Calculated properties

formula & system & functional & remark & q_Bader of the reacting Cu atom at the transition state [e] & q_Bader of the reacting Hf atom at the transition state [e] & q_Bader of the reacting Cl atom at the transition state [e] \\
\hline
clean copper (111) surface & reaction HfCl4 → HfCl3* + Cl* at a full inhibitor layer of pinacolborane (bound by HBpin → BC6H12O2* + ½ H2; 2.7 per nm²), less one molecule per cell,, 1.48 nm² surface unit cell & r2SCAN+rVV10 & an unconfirmed saddle; the inhibitors move aside, over an unknown barrier & 0.05 & 2.17 & -0.60 \\